Within r²SCAN, MgHfRhIn in P4mm is found to have a magnitude of the Hf quadrupole coupling constant of 838 MHz, a highest nuclear quadrupole resonance frequency of hafnium of 180 MHz, a principal component of the electric field gradient at the rhodium site of -0.62 ×10²¹ V/m², an asymmetry parameter η of the Rh EFG tensor of 0.00, a principal component of the electric field gradient at the indium site of -1.87 ×10²¹ V/m² and an asymmetry parameter η of the In EFG tensor of 0.00.

Within r²SCAN, KGdF4 in Pnma is found to have a magnitude of the Gd quadrupole coupling constant of 131 MHz and a highest nuclear quadrupole resonance frequency of gadolinium of 71.8 MHz.

Within r²SCAN, ScInTeO6 in P312 is found to have a magnitude of the In quadrupole coupling constant of 143 MHz, a highest nuclear quadrupole resonance frequency of indium of 23.8 MHz, a principal component of the electric field gradient at the tellurium site of 1.81 ×10²¹ V/m², an asymmetry parameter η of the Te EFG tensor of 0.00, a principal component of the electric field gradient at the oxygen site of 10.8 ×10²¹ V/m² and an asymmetry parameter η of the O EFG tensor of 0.89.

Within r2SCAN+U, MgCoFe4O8 in R3m is found to have a magnitude of the Co quadrupole coupling constant of 1.09 MHz and a highest nuclear quadrupole resonance frequency of cobalt of 0.234 MHz.